First-principles data

## SrBrCl (F-43m)
PBEsol+D3(BJ) results
remark: doubtful: it includes the strain energy of another functional's geometry
energy of mixing ΔE_mix (reference states: SrCl2 and SrBr2, both in space group Fm-3m): 16.62 meV per atom